DFT results

At the r2SCAN meta-GGA level, monoclinic Ba2NiRuTe6 [#3] shows a D_calc of 6.29 g cm⁻³, an energy above the lowest-energy combination of other phases of 65 meV atom⁻¹, a cohesive energy of 3.83 eV atom⁻¹ and a density of states at the Fermi level of 0.20 per eV per atom.

According to r2SCAN+U, monoclinic O8P2V3 [#12] has a volume per atom of 10 Å^3/atom.

At the r2SCAN meta-GGA level, orthorhombic ordered In0.5Al1.5O3 [#29] shows a formation energy from the elements of -2.9 eV atom⁻¹.

According to r2SCAN+U, hexagonal Cu5FeO13Rh6 [#187] has a stabilization energy of the most stable spin configuration found, collinear or not, relative to the trial's own configuration of 22.5 meV per magnetic atom, an energy gain of noncollinear order at fixed geometry of 27.5 meV per magnetic atom, an angle between the closest noncollinear magnetic moments of 120 degrees, a stabilisation energy of non-collinear magnetic order with respect to the lowest-energy collinear order of 22.5 meV per magnetic atom, an energy lowering from the most stable planar or collinear to a non-coplanar spin structure of 0.0 meV per magnetic atom and a magnetization allowing for noncollinear spins of 0.00 T.

According to r2SCAN+U, orthorhombic BaMo2O4 [#18] has a D_calc of 5.99 g cm⁻³ and an energy above the lowest-energy combination of other phases of 56 meV atom⁻¹.

At the r2SCAN meta-GGA level, the (1 0 0) surface of defect chalcopyrite Ga2Se4Zn shows a surface energy γ of 0.5 J m-2.

At the r2SCAN meta-GGA level, the (1 0 3) surface of triclinic Pd13S2 [#2] shows a work function φ of 5.0 eV.

At the r2SCAN+rVV10 level, monoclinic AlF2NSeSi [#9] shows a volume per atom of 15 Å^3/atom.